Calculated properties

With r²SCAN+rVV10, we obtain for the band of the torsion of CH3 bonded to C (mixed with the skeletal bend at N bonded to two C and Si; rock of CH3 bonded to C; one mode per cell) at the reacting site after the step O-SiMe3* + SiH2(NEt2)2 → O-SiH2(NEt2)* + SiMe3(NEt2) (earlier: SiMe3(NMe2) binds at O-H and loses NMe2 as HNMe2) on Q³ α-cristobalite SiO2(101) surface (4.9 SiOH nm⁻²) (1.6 nm² cell) (remark: not checked against measurements; the product may have lower forms; less sure, as it couples to atoms that were held) a per-cell infrared absorption intensity for light polarized normal to the surface of 0.1 km/mol.